compound, space group, system, theory, remark, result
trigonal ordered Hg0.5Cd0.5Te, "P3m1, no. 156", H interstitial defect, DD-RSH-CAM, -, (+1/0) defect level above the top of the valence band 0.87 eV; (+1/0) defect level below the bottom of the conduction band 0.00 eV
ferroelectric orthorhombic hafnium oxide, -, complex formed by a Ta-on-Hf substitution and a La-on-Hf substitution, PBE0, some electrons of La_Hf–Ta_Hf(-4) may be the host's own; La_Hf–Ta_Hf(-4) may not be converged; some electrons of La_Hf–Ta_Hf(-5) may be the host's own; La_Hf–Ta_Hf(-5) may not be converged, (−4/−5) defect level above the top of the valence band 6.12 eV
rhombohedral aluminum carbide, -, "P-on-C substitution, 3a site at (0, 0, 0)", r²SCAN with HSE06 band edges, -, (+1/0) defect level above the top of the valence band 2.09 eV; (+1/0) defect level below the bottom of the conduction band 0.07 eV
orthorhombic BaLu2O4, "Pnma, no. 62", "Zr-on-Lu substitution, Wyck. 4c, x/a = 0.08, y/b = 0.25, z/c = 0.89", HSE, further charges may be stable, (+1/0) defect level above the top of the valence band 4.69 eV; (+1/0) defect level below the bottom of the conduction band 0.03 eV
monoclinic ordered Hf0.5Zr0.5O2, "Pc, no. 7", "complex formed by a Sr-on-Hf substitution and a Mg-on-Hf substitution, compositionally ordered alloy", r²SCAN, the host may rearrange around Mg_Hf–Sr_Hf(-2), (0/−2) defect level above the top of the valence band 0.32 eV; (−2/−4) defect level above the top of the valence band 1.17 eV
rhombohedral ordered GeTe0.5Se0.5, "R3m, no. 160", "Ga-on-Ge substitution, 3a site at (0, 0, 0.17)", DD-RSH-CAM, -, (0/−1) defect level above the top of the valence band 0.01 eV; (0/−1) defect level below the bottom of the conduction band 0.35 eV
Ba3Al2F12, Pnnm, interstitial F, r²SCAN with HSE06 band edges, -, (+1/0) defect level above the top of the valence band 1.44 eV; (+1/0) defect level below the bottom of the conduction band 7.78 eV; (0/−1) defect level above the top of the valence band 2.51 eV; (0/−1) defect level below the bottom of the conduction band 6.71 eV
orthorhombic Ba2OSe, "Pmn21, no. 31", O interstitial, HSE, -, (0/−2) defect level above the top of the valence band 1.46 eV; (0/−2) defect level below the bottom of the conduction band 1.44 eV
monoclinic Ag2Ga2Se3S, "C2, no. 5", "F-on-Se substitution, 2a site at (0, 0.72, 0)", r²SCAN with HSE06 band edges, -, (+1/−1) defect level above the top of the valence band 1.34 eV; (+1/−1) defect level below the bottom of the conduction band 0.30 eV
monoclinic CaAgScS3, "P21/m, no. 11", vacant Ag site, HSE, further charges may be stable, (0/−1) defect level above the top of the valence band 0.02 eV; (0/−1) defect level below the bottom of the conduction band 1.54 eV
wurtzite BeO, P63mc, F on O's site next to a vacancy of O, r²SCAN, F_O–v_O(-2) has rearranged away from the named sites, (−1/−2) defect level above the top of the valence band 7.47 eV
orthorhombic lithium indium diselenide, -, "vacant Se site, 4a site at (0.08, 0.63, 0.38)", DD-RSH-CAM, -, (+2/0) defect level above the top of the valence band 1.51 eV; (+2/0) defect level below the bottom of the conduction band 1.79 eV; (0/−1) defect level above the top of the valence band 3.12 eV; (0/−1) defect level below the bottom of the conduction band 0.19 eV; (−1/−2) defect level above the top of the valence band 3.24 eV; (−1/−2) defect level below the bottom of the conduction band 0.06 eV
Ti3O3N2, Cmcm, "Ti vacancy, site 4c at 0 0.2 0.25", r²SCAN with HSE06 band edges, further charges may be stable, (+2/0) defect level above the top of the valence band 1.70 eV; (+2/0) defect level below the bottom of the conduction band 1.04 eV; (0/−4) defect level above the top of the valence band 1.71 eV; (0/−4) defect level below the bottom of the conduction band 1.03 eV
rhombohedral Ba3SrZn2W2O12, "R3m, no. 160", "La-on-Ba substitution, 3a site at (0, 0, 0.5)", DD-RSH-CAM, further charges may be stable, (+1/0) defect level above the top of the valence band 4.54 eV; (+1/0) defect level below the bottom of the conduction band 1.02 eV
scheelite hafnium germanate, -, Sb-on-Ge substitution, r²SCAN with HSE06 band edges, further charges may be stable, (+1/−1) defect level above the top of the valence band 4.15 eV; (+1/−1) defect level below the bottom of the conduction band 2.06 eV
YAl7N8, Cm, "N on Al's site, site 4b at 0.25 0.26 0.51", r²SCAN with HSE06 band edges, further charges may be stable, (−2/−3) defect level above the top of the valence band 3.92 eV; (−2/−3) defect level below the bottom of the conduction band 0.61 eV; (−3/−4) defect level above the top of the valence band 4.40 eV; (−3/−4) defect level below the bottom of the conduction band 0.13 eV